Simulation summary

Hf₃Cu₄Si₂ (space group No. 189) by r2SCAN -> imaginary part of the interband dielectric function at 0.5 eV 36, imaginary part of the interband dielectric function at 0.75 eV 30, imaginary part of the interband dielectric function at 1 eV 27, imaginary part of the interband dielectric function at 1.25 eV 23, imaginary part of the interband dielectric function at 1.5 eV 21, imaginary part of the interband dielectric function at 2 eV 22
Ti₄WCo₅ (space group No. 123) by r2SCAN -> bulk modulus B0 178 GPa